DFT results

Task: estimate the PBEsol result for the (110) surface of BeGeSb2 (space group I-42d) (6.2 Å film).
Answer: workfunction 4.8 eV